Task: estimate the r²SCAN result for a Zn atom (bonded to 4 O at 1.92 to 2.00 Å) in amorphous oxide with a metal composition of In:Ga:Zn = 2:1:3 (pristine structure from quench run 7) (remark: such values missed their lab check; a learned potential made the glass).
Answer: C_Q (e²qQ/h) of ⁶⁷Zn -12.6 MHz and electric field gradient asymmetry parameter 0.84